First-principles data

Formula, Symmetry, Theory, Specific surface energy [J m-2]
Ge2SSc3(010) slab, "Immm, #71", DFT (r2SCAN), 0.8